r²SCAN+rVV10 run on rhombohedral BaBiISr in R3m finished: average volume per atom = 43 Å^3/atom